Compound  Space group  Method  Work function [eV]
Ta5GaSn2 (101)  I4/mcm  DFT-r2SCAN  4.37